monoclinic NiSnF<sub>4</sub> (space group C2/c) was studied in HSE06, where its computed E<sub>g</sub>^dir equals 4.97 eV and its computed SOC-corrected band gap equals 4.87 eV.
tetragonal YPtSn<sub>3</sub> (space group I4mm) was studied in r2SCAN, where its ΔH<sub>f</sub> equals -0.44 eV/atom.
monoclinic CsVOCl<sub>4</sub> (space group C2) was studied in r2SCAN+rVV10 shifted to the HSE06 gap, where its long-wavelength refractive index equals 1.92, its ε<sub>inf</sub> equals 3.69, its refractive index at 589 nm equals 2.04, its Δn(λ → ∞) equals 0.186, its birefringence at 589 nm equals 0.314 and its threshold energy for direct absorption of 1 per micrometer equals 2.63 eV.
Within r2SCAN, tetragonal Ni<sub>2</sub>RuRh (space group I-4m2) is found to have a ρλ product along the least favorable axis of 14.3 ×10⁻¹⁶ Ω m².